{"formula": "Sn2SiGe", "sg": "P2/c", "case": "2 + 2 superlattice", "xc": "PET-OMAD-S (machine-learned potential)", "enthalpy of formation [eV atom⁻¹]": 0.2}
{"formula": "tetragonal KLaRu2O6", "sg": "P4/mmm", "xc": "MACE-MPA-0 (machine-learned potential)", "enthalpy of formation [eV atom⁻¹]": -1.8}
{"formula": "monoclinic Ni2Pd2SiGe3", "sg": "Pm", "case": "periodic 2/2 multilayer", "xc": "PET-OMat-S (machine-learned potential)", "enthalpy of formation [eV atom⁻¹]": -0.4}
{"formula": "Ti4P2IBr", "sg": "P-6m2", "case": "2 + 2 superlattice", "xc": "PW91", "remark": "doubtful: it includes the strain energy of another functional's geometry", "enthalpy of formation [eV atom⁻¹]": -0.8}
{"formula": "VS2", "case": "sheet", "xc": "PET-OMat-S (machine-learned potential)", "remark": "doubtful: it includes the strain energy of another functional's geometry", "enthalpy of formation [eV atom⁻¹]": -0.9}
{"formula": "monoclinic CrMoNi6", "sg": "P21/m", "case": "periodic 2/2 multilayer", "xc": "PBE", "remark": "not the ground state", "enthalpy of formation [eV atom⁻¹]": 0.0}
{"formula": "MoS2", "case": "2D form", "xc": "PBE+D3(BJ)", "enthalpy of formation [eV atom⁻¹]": -0.9}
{"formula": "hexagonal Ti4Ta2AlCrC4", "sg": "P-6m2", "case": "periodic 1/1 multilayer", "xc": "r2SCAN", "remark": "doubtful: it includes the strain energy of another functional's geometry", "enthalpy of formation [eV atom⁻¹]": -0.7}
{"formula": "rhombohedral ScY2GaN4", "sg": "R-3m", "xc": "PBEsol", "enthalpy of formation [eV atom⁻¹]": -1.4}
{"formula": "orthorhombic ZrTi2VGe4", "sg": "Pmmm", "xc": "PBEsol", "enthalpy of formation [eV atom⁻¹]": -0.5}
{"formula": "monoclinic MgZnCd2Se4", "sg": "Pm", "case": "periodic 1/1 multilayer", "xc": "PBE+D3", "remark": "doubtful: it includes the strain energy of another functional's geometry", "enthalpy of formation [eV atom⁻¹]": -0.8}
{"formula": "tetragonal CaCdAsH", "sg": "P4/mmm", "case": "periodic 2/2 multilayer", "xc": "MACE-MPA-0 (machine-learned potential)", "enthalpy of formation [eV atom⁻¹]": -0.4}